Computed values

We ran HSE06 on r²SCAN geometries on an In atom (bonded to 5 O; 3.87 Å from the defect) at an O vacancy with one H 3.7 Å away (charge -1; as H on metal; the missing O was bonded to 1 In and 2 Zn; the metals nearest to the vacant site are Zn at 1.7 Å, In at 1.8 Å, Zn at 1.8 Å, Zn at 3.0 Å and In at 3.4 Å) in a-In-Zn-O (cation ratio In:Zn = 2:1) (remark: such values missed their lab check, which had only other elements; a learned potential made the glass; it may ionize in a larger cell; metals trap two of the electrons, and in HSE06 such forms are almost never as stable as charge +1) and found that its ¹¹⁵In quadrupolar coupling constant C_Q is 167 MHz.
We ran DFT (r2SCAN) on an In atom (bonded to 6 O; 3.47 Å from the defect) at an O vacancy holding one H (charge -1; as H on metal; the missing O was bonded to 1 In and 2 Ga; nearest metals Ga at 2.0 Å, Ga at 2.2 Å, In at 2.3 Å, In at 2.8 Å and In at 3.5 Å) in amorphous In-Ga oxide (In:Ga = 1:1) (remark: such values missed their lab check, which had only other elements; a learned potential made the glass; metals trap two of the electrons, and in HSE06 such forms are almost never as stable as charge +1; includes a lasting rearrangement of the glass) and found that its ¹¹⁵In quadrupolar coupling constant C_Q is -220 MHz and its ηQ is 0.87.